Computed values

CF3COOH on a (2×1)-O overlayer at threefold hollows on W(110), θ_O = 1/2 ML, not dissociated, surface concentration 0.88E14 cm-2 | r2SCAN+rVV10 | net QTAIM charge of the adsorbate -1.02 e | ΔΦ_ads 0.20 eV
InMe3 adsorbed on hydroxylated bixbyite In2O3(111), with 3.4 bridging OH per nm², coverage 0.56 per nm², reacted: split into InC2H6 (on O) and CH3 (on O), 1 In-C bond opened | rev-vdW-DF2//r2SCAN+rVV10 (remark: not checked against measurements; electrons probably enter the slab's conduction band, so it's sensitive to the cell and method; other products may be lower) | reactive adsorption energy from the gas (negative if exothermic) -1.96 eV
Al2O3 on Al0.25Ga0.75N(0001), O atom (bonded to 1 Al at 1.87 Å and 2 Ga at 1.96 to 2.01 Å; 0.1 Å from the defect's centre; 1.5 Å into the Al0.25Ga0.75N from the interface at the Ga face (0001) of Al0.25Ga0.75N) at an N vacancy (charge +1; 1.5 Å into the Al0.25Ga0.75N from the interface at the Ga face (0001) of Al0.25Ga0.75N) in a stack | HSE06 hybrid DFT (remark: one small model of the interface; the glass has partly ordered; includes a wider rearrangement of the stack; atoms move off their sites) | net charge on O from ground-state IAO population analysis -0.75 e
the reaction Rh(PF3)3* → Rh(PF3)2* + PF3* on Rh(111) | harmonic transition-state theory on rev-vdW-DF2 (remark: this method missed its lab check on barriers; a bond is so stretched that an adsorbate may be little more than its pieces; the path may not begin at the reactant's pose; no saddle, as the path falls straight to the products) | log10(kf/s⁻¹) at 200 °C 12.5 | log10(kf/s⁻¹) at 300 °C 12.5 | log10(kf/s⁻¹) at 400 °C 12.5
single V atom substituted for W in free-standing monolayer 2H-WTe2 | rev-vdW-DF2 (remark: not checked against measurements) | neutral-defect formation energy versus bcc V and bcc W -0.49 eV
amorphous In-Ga-Zn oxide (In:Ga:Zn = 1:4:1), O atom (bonded to 2 Ga and 1 Zn; 3.26 Å from the defect) at interstitial H (charge +1; as a hydroxyl; nearest metals In at 2.4 Å, Ga at 2.5 Å, Ga at 2.6 Å, Ga at 2.8 Å and Ga at 3.0 Å) | r2SCAN meta-GGA (remark: not checked against measurements; a learned potential made the glass; without the cell's charged background, about 0.2 eV higher per unit of positive charge; with the core hole its sign may differ) | initial-state O 1s core-level binding energy shift relative to the O average in the defect-free film 0.36 eV | initial-state O 1s core-level binding energy shift relative to the same atom in the defect-free structure 0.16 eV
single antimony atom adsorbed on a suspended GaS monolayer | HSE06 hybrid DFT (remark: such sites, shapes and spins missed their lab check) | elevation of the antimony atom above the sheet's outer plane of atoms with charge +1 2.34 Å | Bader charge on Sb (q = +1) 0.61 e | net spin polarization N_↑ − N_↓ in the 0 charge state 3 Bohr magnetons | nearest-neighbor distance of the Sb atom (to S) in the 0 charge state 4.36 Å | elevation of the antimony atom above the sheet's outer plane of atoms with charge 0 3.83 Å | Bader charge on Sb (q = 0) 0.01 e
bare Ru(0001), triethylaluminium adsorbed, 1.01 nm² cell | r2SCAN+rVV10 | minimum interatomic distance between Al of the adsorbed molecule and Ru of the substrate surface 2.51 Å | minimum interatomic distance between C of the adsorbed molecule and Ru of the substrate surface 2.24 Å | largest Al-C bond stretch on adsorption 19 % | q_Bader of the adsorbed molecule 0.54 e
tetragonal ZrO2 (P42/nmc) containing 12.5 at.% Ce (cation basis) aggregated on adjacent cation sites, Zr28Ce4O64 supercell, cell shape and volume relaxed to zero stress | r2SCAN+rVV10 | average transverse effective charge Z*T of Ce 5.41 e | average transverse effective charge Z*T of Zr 5.51 e | average transverse effective charge Z*T of O -2.75 e
gas-phase oxygen transfer Ru(C2H5)Cp(CO) + N2O → RuO(C2H5)Cp(CO) + N2 | PW6B95-D3(BJ)//ωB97X-D3(BJ) (remark: the same calculation in ωB97M-V missed its lab check on activation energies) | activation enthalpy ΔH‡ at 298 K for the singlet pathway from isolated reactants 124.4 kJ mol⁻¹
Rh(CH2CHCH2)3(a) → Rh(CH2CHCH2)2(CH2CHCH)(a) + H(a) on RhAl(110)-Al/Rh | RPBE//rev-vdW-DF2 (remark: the barrier may be too low, as DFT didn't follow the whole path) | apparent activation barrier, referenced to the gas-phase reactant 1.12 eV
hydroxylated monoclinic HfO2(-111), with 2.3 terminal OH and 2.3 bridging OH per nm², surface Hf atom (bonded to 6 O and H, and to C of the adsorbate; 1.8 Å below the adsorbate-free surface's top heavy atom) beside intact adsorbed AlMe2(OiPr), coverage 0.76 per nm² | r2SCAN+rVV10 | min. Hf-O bond distance 2.06 Å | max. Hf-O bond distance 2.27 Å | Hf-H bond distance 2.30 Å | d(Hf–C_ads) 2.55 Å
gas-phase electron-impact dissociative ionization Pt(CO) + e⁻ → Pt⁺ + CO + 2e⁻ | B2GP-PLYP-D3(BJ)//ωB97X-D3(BJ) (remark: not checked against measurements; includes a large, rough spin-orbit shift) | 0 K thermochemical limit for the reaction 11.97 eV
wurtzite AlN with Mg on 16.7% of the cation sites and Ta on 8.33% of the cation sites, (0001) film at 0% biaxial strain, one quasi-random Al36Mg8Ta4N48 cell, uniform polarization reversal through the layered hexagonal structure | HSE06 on r2SCAN+rVV10 geometries | calculated bandgap (at the transition state) 1.48 eV
polar orthorhombic (Pca21) ZrO2 with In on 12.5% of the cation sites and compensating vacancies on 3.12% of the O sites, fully relaxed, single Zr28In4O62 SQS | DFT-LDA | tr(ε^S)/3 (static, relative) 25.0 | ε11^S (static, a = long axis) 21.0 | static relative permittivity εr along the b axis at constant strain 24.8 | κ along the polar axis c (static, fixed strain) 29.2
aqueous conversion of [In(C10H12N2O8)(H2O)2]⁻ (square antiprismatic, singlet, ligand bound by 2 amine N and 4 carboxyl O) to [In(C10H12N2O8)(H2O)]⁻ (pentagonal bipyramidal, singlet, ligand bound by 2 amine N and 4 carboxyl O), balanced by liquid water; ligand, in any protonation state: ethylenediaminetetraacetate | ωB97M-V/SMD//B3LYP-D4 with 12 explicit outer waters and a learned potential's vibrations (remark: not checked against measurements; unsure by about 10 kJ/mol) | ΔG° at 25 °C 1.0 kJ mol⁻¹
amorphous In-Ga-Zn oxide (In:Ga:Zn = 1:1:2), O atom (bonded to 4 In; 2.95 Å from the defect) at an O vacancy holding one H (charge -1; as H on metal; the missing O was bonded to 2 In and 2 Zn; nearest metals In at 1.7 Å, Zn at 1.9 Å, Zn at 2.0 Å, Zn at 2.6 Å and Zn at 3.3 Å) | HSE06 on r2SCAN geometries (remark: such values missed their lab check; a learned potential made the glass; it may ionize in a larger cell; metals trap two of the electrons, and in HSE06 such forms are almost never as stable as charge +1; includes a lasting rearrangement of the glass; the sign means little, as η is near 1) | ¹⁷O quadrupole coupling constant (C_Q) -1.72 MHz
rutile TiO2, Li interstitial (Li_i) | HSE06 hybrid DFT (remark: a lower state may be missing; this method missed its lab check on levels) | luminescence band width at 300 K for capture of a hole by the defect with charge 0 0.67 eV
cyclo[C(CH2CH3)(Si)CHCHCHCH] on Ru/Si-terminated RuSi(110) in the CsCl structure type | r2SCAN+rVV10//rev-vdW-DF2 (remark: the same calculation in rev-vdW-DF2 missed its lab check) | formation energy E_f with respect to gaseous CH4, SiH4 and H2 6.78 eV
4H-SiC, substitutional Co impurity at the C site (Co_C), 4H, Co_C(k), q = +1, Co atom relaxed off-site, akin to an Co_i–vacancy complex | r2SCAN meta-GGA | minimum principal value of the onsite force-constant tensor Φii of the cobalt atom 11.0 eV/Å² | intermediate principal value of the onsite force-constant tensor Φii of the cobalt atom 22.9 eV/Å² | on-site force constant of Co along the stiffest direction 23.4 eV/Å²
dissociative electron ionisation of an isolated GaCl(OH) molecule into GaCl⁺, neutral OH and 2 outgoing electrons | r2SCAN-D4//ωB97X-D3(BJ) (remark: not checked against measurements) | 0 K thermochemical limit for the reaction 12.02 eV
Si + Co system (two neutral atoms in free space), lowest electronic state found, unrestricted calculation | scalar-relativistic LDA (remark: unlike r2SCAN's) | 2M_S at R = 0.45 Å 1
the (101) surface of non-polar orthorhombic (Pbcn) ZrO2, with water at a chemical potential of -1.5 eV from a free molecule's energy at 0 K, lowest termination found | r2SCAN+rVV10 (remark: not checked against measurements; the Pbcn crystal isn't quite a minimum) | water coverage 4.9 H2O per nm²
charge-compensated La-doped tetragonal ZrO2 (P42/nmc) with La on 12.5% of cation sites and vacancies on 3.12% of O sites, film constrained in plane to the (001) net of the polar phase, biaxially strained by +2%, own lowest-energy orientation, alloy modeled by one Zr28La4O62 SQS | DFT-LDA (remark: not checked against measurements; the tetragonal cell is distorted, and is tetragonal only on average) | average high-frequency dielectric constant ε∞ 5.36